Calculated properties

When carbon at the sulfur position neighboring a sulfur vacancy in molybdenite (molybdenum disulfide) in P6₃/mmc, hexagonal (2H polytype, at the measured lattice, charge 0, C3v symmetry, local vibrational mode: the highest of 2, 2-fold degenerate) is calculated with HSE06, the harmonic wavenumber is 749 cm-1.

We ran r2SCAN+rVV10 on a loss peak (mostly the O-H stretch of hydrogen-bonded OH bonded to Si) in the infrared difference spectrum (after less before, reacting groups only, field normal to the surface, 20 cm-1 line width) of the step O-H* + Si(nPr)(OMe)3 → O-Si(OMe)3* + C3H8 on amorphous SiO₂ with 4.1 OH/nm² (1.5 nm² per periodic cell) (remark: such values missed their lab check in r2SCAN+rVV10; one small patch, and a learned potential made the glass; the product may have lower forms) and found that its harmonic wavenumber is 3604 cm-1.

We ran rev-vdW-DF2 on the band of the Si-O stretch of OH bonded to Si (3 modes per cell) at the reacting site before the step O-H* + SiMe3(NMe2) → O-SiMe3* + HNMe2 on 4H-SiC(0001) surface with each topmost Si atom terminated by one OH group (1.0 nm² per periodic cell) (remark: an idealized termination) and found that its harmonic wavenumber (intensity-weighted mean) is 843 cm-1.

When the band of the antisymmetric deformation of CH3 bonded to three Ru (2 modes per cell) at the reacting site after the step InMe3 → InMe2* + Me* on bare Ru(0001) (1.0 nm² cell) is calculated with r2SCAN+rVV10 (remark: such values missed their lab check in r2SCAN+rVV10; the product may have lower forms), the harmonic wavenumber (intensity-weighted mean) is 1314 cm-1 and the harmonic wavenumber with D in place of H is 954 cm-1.

When the band of the O-H stretch of weakly hydrogen-bonded OH bonded to three La (one mode per cell) at the reacting site after the step O-H* + SiMe3(NMe2) → O-SiMe3* + HNMe2 on hydroxylated hexagonal La2O3(0001), with 10.0 OH per nm² (1.2 nm² cell) is calculated with r2SCAN+rVV10 (remark: such values missed their lab check in r2SCAN+rVV10; one of several forms of this termination; the product may have lower forms), the harmonic wavenumber is 3785 cm-1 and the harmonic wavenumber with D in place of H is 2754 cm-1.

When the band of the O-H stretch of OH bonded to Ga and In (one mode per cell) at the reacting site after the step O-SiH2(NEt2)* + H2O → O-SiH2(OH)* + HNEt2 (earlier: SiH2(NEt2)2 binds at O-H and loses NEt2 as HNEt2) on amorphous InGaZnO₄ with 6.9 OH/nm² (1.2 nm² per periodic cell) is calculated with rev-vdW-DF2 (remark: such values missed their lab check in r2SCAN+rVV10; one small patch, and a learned potential made the glass; the product may have lower forms), the harmonic wavenumber is 3670 cm-1.

We ran PBEsol at r2SCAN's lattice on an interstitial fluorine atom neighboring an interstitial fluorine atom in wurtzite gallium nitride in P6₃mc, hexagonal (charge -1, Cs symmetry, local vibrational mode: the 2nd highest of 4 found about its light atoms, shared by the defect's F and F, in a phonon gap) (remark: its lab check passed, but had no case like this) and found that its harmonic wavenumber is 454 cm-1.

We ran PBEsol on the band of the antisymmetric Pt-C stretch of CH3 bonded to Pt (one mode per cell) at the reacting site after the step Pt(MeCp)Me3 → C9H15Pt* + H* (Pt(MeCp)Me3 dissociates at a C-H bond of the ring's methyl) on Ir(111)-(2×2)-O (fcc hollow, 1/4 ML) (1.0 nm² per periodic cell) (remark: such values missed their lab check in r2SCAN+rVV10; the product may have lower forms) and found that its harmonic wavenumber is 554 cm-1.